First-principles data

Calculations on a Zn atom (bonded to 4 O; 3.38 Å from the defect) at an O vacancy with one H 3.2 Å away (charge -1; as H on metal; the missing O was bonded to 4 Zn; the metals nearest to the vacant site are Zn at 1.5 Å, Zn at 1.6 Å, Zn at 2.0 Å, Zn at 2.7 Å and Zn at 3.2 Å) in amorphous In-Zn-O with In:Zn = 1:3 with HSE06 on r2SCAN geometries (remark: such values missed their lab check; a learned potential made the glass; it may ionize in a larger cell; metals trap two of the electrons, and in HSE06 such forms are almost never as stable as charge +1) yield a ⁶⁷Zn quadrupole coupling C_Q (eQV_zz/h) of -12.4 MHz.